Computed values

Crystal & Method & Result \\
\hline
B migration along Si¹⁺–O–Si⁴⁺ at the Si(110)/SiO2 interface (model A, crossing 34, Si–O–Si angle 164°) under +0.7% strain & HSE06 (VASP, on relaxed structures, arrangements: 3, mesh: 4, test path: True) & migration barrier 1.05 eV \\
Σ9(114) grain boundary in W with P at interstitial site 1 and C at interstitial site 3 & r2SCAN & per-defect segregation energy -2.32 eV; interfacial energy of the grain boundary -0.87 J/m^2; excess volume 0.824 Å \\
Si hopping along Si²⁺-O-Si³⁺ at a Si(110)/SiO2 interface, model C (across 28: Si-O-Si 144°) at +3.2% strain & HSE06 (VASP, on relaxed structures, arrangements: 3, test path: True) & migration barrier 2.37 eV \\
model 2 of the Σ5(310) boundary in copper & r2SCAN & interfacial energy of the grain boundary 1.279 J/m^2; excess volume 0.283 Å; specific GB resistivity γ 0.206 fΩ m² \\
sulfur incorporated in the film on the Si site surrounded by 2 Ti and 4 Si atoms (site 1) in wide sample 4 of silicon contacted with amorphous Ti0.50Si0.50 & r2SCAN (our DFT code, on VASP's structure, force limit: 0.015) & E_seg (bulk → site) -3.04 eV; change in electron Schottky barrier height 0.089 eV \\
Al(CH3) insertion into H3Si-NH2 & CCSD(T) at the basis limit & complex binding energy 28.64 kJ/mol; insertion barrier relative to separated reactants 32.81 kJ/mol; overall reaction energy -164.56 kJ/mol \\
Mo Σ9(221) GB with interstitial S at site 1 & r2SCAN & per-defect segregation energy -2.84 eV; interfacial energy of the grain boundary 0.75 J/m^2; excess volume 0.593 Å \\
the insertion of Si(NH2)(SiH3) into H3Si-OH & CCSD(T) (Psi4, basis: cc-pV(T+d)Z) & overall reaction energy -156.86 kJ/mol \\
As-doped a-Ti0.62Si0.38/Si contact (sample 1, dopant on Si site 9 in the film, coordination 7 Ti + 1 Si) & a tunnelling model on HSE06 + SOC & log10 of the specific contact resistivity in Ω·cm² -9.11 \\
Si-site Ga at the junction of amorphous Ti0.50(Si,Ge)0.50 with Si0.5Ge0.5 (sample no. 14, layer 4, site no. 1, local environment: 2 Ge, 2 Si) & HSE06 + SOC & E_seg (bulk → site) -0.43 eV; change in electron Schottky barrier height 0.740 eV \\
oxygen on Re(0001) at +2% strain & r2SCAN (VASP, free layers: 2, k points: 12, layers: 4) & Ead of O at 1/4 ML coverage -3.87 eV; differential adsorption energy of oxygen on going from 1/4 to 1/2 monolayer -3.73 eV \\
Sn for Si in plane 3 (site 3, with 4 Si as neighbours) at a contact of amorphous Ni0.50Si0.50 on Si, sample 4 & r2SCAN (VASP, relaxed, cells: 2, spin orbit: False) & E_seg (bulk → site) -0.12 eV; change in electron Schottky barrier height -0.026 eV; dopant-induced volume change ΔV 7.05 Å3 \\
oxygen on a monolayer of Pt on Ru(0001), after 30 L of O2 at 400 K & kinetic Monte Carlo on the mean of r2SCAN and BEEF-vdW & O_ads coverage 0.00 ML \\
Σ27(115) grain boundary in Cu with its roomy atom taken out and S for its tight atom, in a 2-fold cell & r2SCAN & excess volume 0.937 Å; specific GB resistivity γ 0.497 fΩ m² \\
O2 on V(110), with oxygen at 3/8 ML, away from the pair & r2SCAN (VASP) & E_act (O2 diss.) 0.00 eV; dissociative chemisorption energy ΔE_diss of O2 -9.44 eV; φ of the starting surface before O2 is added 4.84 eV \\
B for Si in plane 3 (site 1, with 4 Si as neighbours) at a contact of amorphous Ti0.50Si0.50 on Si, sample 5 & HSE06 (our DFT code, unrelaxed, spin: True) & E_seg (bulk → site) -1.33 eV; change in electron Schottky barrier height 0.459 eV \\
O_ads on Au(111) covered with one monolayer of Tc (strain = -0.5%) & RPA (VASP) & Ead of O at 1/4 ML coverage -3.92 eV; differential adsorption energy of oxygen on going from 1/4 to 1/2 monolayer -3.97 eV \\
a Σ11(113) grain boundary in Cu with C in hole 1 and C in hole 3, in a 3-fold cell & PET-MAD (a learned potential, grain ang: 16, relaxed ang: 11) & per-defect segregation energy -0.52 eV; interfacial energy of the grain boundary -0.18 J/m^2; excess volume 0.516 Å \\
arsenic diffusion via Si⁰–Si²⁺–O at the -1.2% strained Si(001)/SiO2 interface (model A, entry 32, d(Si–Si) = 2.36 Å, ∠Si–O–Si = 142°) & HSE06 (VASP, on relaxed structures, arrangements: 3, hybrid on mesh: True) & E_final − E_initial for the jump 0.300 eV \\
O_ads on Ru(0001) (O2 dose 100 L, dosing temperature 300 K) & kinetic Monte Carlo on r2SCAN (VASP) & O_ads coverage 0.64 ML \\
Σ5(310) GB in Mo with interstitial O at site 1 & LDA (CP2K, on a learned potential's structure, transmission mesh ang: 130) & specific GB resistivity γ 0.977 fΩ m² \\
a (20-21) grain boundary in Ru with C in hole 2 & r2SCAN & per-defect segregation energy -1.16 eV; excess volume 0.278 Å \\
Ge jump along Si(0)-Si(II)-O in model D of the Si(110)–SiO2 interface strained by -0.1% (entry no. 40, Si-Si distance 2.34 Å, Si-O-Si angle 140°) & HSE06 (CP2K, on a learned potential's structure, mesh: 2) & ΔEf referenced to the same atom in the Si crystal 2.01 eV \\
Cu Σ7(123) GB with O substituted at the loose site and a vacancy at the tight site & r2SCAN (CP2K, on a learned potential's structure, mesh ang: 28, transmission mesh ang: 130) & specific GB resistivity γ 0.739 fΩ m² \\